Calculated properties

We ran HISS on rhombohedral Ag2AlCuSc4 (space group R-3m, #166) and found that its calculated VBM–CBM gap is 0.00 eV. When a neutral S vacancy (site 3 of 4) in WSTe (space group Cm) (24-atom cell, from the pure elements) is calculated with PET-MAD-S 1.6 (machine-learned potential) (remark: doubtful: it includes the strain energy of another functional's geometry), the defect formation enthalpy ΔHf is 3.33 eV.